GaIn3Se3Te (space group Pm)
functional: DFT (PBEsol)
remark: doubtful: it relaxed to a cell whose proportions differ from the given one's by over 8%
total (electronic + ionic) dielectric constant: 29.2